LiZn₂InS₄ (space group I4̄2m); r²SCAN; formation energy from the elements -1.05 eV/atom
ScAl₇As (space group P4/nmm), spin-unpolarized; r²SCAN; crystallographic density D_x 3.25 g/cm³; atomization energy per atom 3.82 eV/atom; N(E_F) 0.291 per eV per atom
Rb4Bi3SbF16 (space group P1), (100) surface; GGA-PBEsol; surface energy per unit area 0.26 J m-2
PdPtSe₂ (space group P4₂/m); HSE; net magnetic moment μ 0.00 μ_B/atom
Ag2CdGeO4 (space group I-4), (101) surface; r²SCAN; surface energy per unit area 0.52 J m-2
PtBe (space group P2₁3); r²SCAN; net magnetic moment μ 0.00 μ_B/atom
zircon lutetium vanadate, temperature: 300; r²SCAN; lattice thermal conductivity along the c axis at room temperature (BTE, r2SCAN) 7.53 W/mK; vs measured: thermal conductivity = 9.77 W/(m K) (zircon type, along c)
Rb3Au2Br (space group I4/mmm); PBEsol, with HSE06's band energies; hole momentum relaxation time 7 fs; hole mobility μ_h along the tetragonal, trigonal or hexagonal c axis 3 cm²/Vs; full-matrix-element hole mobility along the axis where it is largest 8 cm²/Vs; magnitude of the thermoelectric power α for hole doping of 10¹⁸ cm⁻³ within that model 630 uV/K; hole density-of-states effective mass (HSE06 bands) 5.53 mₑ; μ(m*_DOS/m_0)^(3/2) for holes 77 cm²/Vs
NiPS3 (space group C2/m); r²SCAN+rVV10; formation energy from the elements -0.43 eV/atom
3C-carborundum, carriers: electrons; a model fitted to full electron-phonon transport (PBEsol, on bands fitted to HSE06's); optimal orientation-averaged n-type S²σ from a model fitted to full e-ph matrix elements 130 μW/(cm K²)
MgP₄Te (space group Pc), gap: HSE06, wavelength: 589, thickness: 500; r²SCAN+rVV10 with independent particles and HSE06's gap; variation of the optical absorption onset with polarisation 1.55 eV; absorption coefficient at 589 nm 3.36 per μm; photovoltaic efficiency limit for an absorber thickness of 500 nm 22.9 %; high-frequency dielectric constant ε_∞ in the independent-particle approximation 8.47
Cu₃Ge₂Sb(101̄2) surface (space group P6₃/mmc); r²SCAN; electron work function 4.61 eV